{"compound": "Rb2HgSiSe4", "space_group": "I-42m", "method": "the study of doping limits (r2SCAN, against HSE06's band edges)", "n-type doping limit below the conduction-band bottom [eV]": 1.45}